First-principles data

According to LC-ωPBE-D3(BJ)/SMD//B3LYP-D4, the aqueous cleavage of the Si-C bond of Si(OH)3-C6H5 (a cluster model of a low-k film, as made or after a plasma) by HF (3 further explicit waters, etchant at 1 mol/L, direct path with no adduct) (remark: this method missed its lab check) has a Gibbs free energy of the reactant complex relative to the separated reactants at 25 °C of 10.1 kJ mol⁻¹, a Gibbs energy at 25 °C of the hydrogen-transfer transition state TS1 with respect to the infinitely separated reactants of 126.3 kJ mol⁻¹, a G(intermediate) − G(separated reactants) with the bond still intact at 25 °C of 101.3 kJ mol⁻¹, a Gibbs energy of the second transition state relative to the separated reactants (Si-F forms and Si-C breaks, 25 °C) of 129.2 kJ/mol and a product-complex free energy at 25 °C, referenced to the free reactants of -94.6 kJ mol⁻¹. According to r²SCAN-D4/SMD//B3LYP-D4, the aqueous cleavage of the Ge-O bond of Ge(GeH3)2(OH)-OGeH3 (a cluster model of germanium's native oxide) by HF (3 further explicit waters, etchant at 1 mol/L, associative path) (remark: this method missed its lab check) has a Gibbs free energy of the reactant complex relative to the separated reactants at 25 °C of 7.0 kJ mol⁻¹, an activation free energy ΔG‡ from the isolated reactants to TS1 at 25 °C (H transfer with formation of the Ge-F bond) of 44.7 kJ mol⁻¹, a ΔG(INT) vs. separated reactants (adduct, 25 °C) of 18.5 kJ mol⁻¹, a Gibbs free energy of TS2 (Ge–O bond cleavage) relative to the separated reactants at 25 °C of 21.6 kJ mol⁻¹ and a product-complex free energy at 25 °C, referenced to the free reactants of 8.7 kJ mol⁻¹.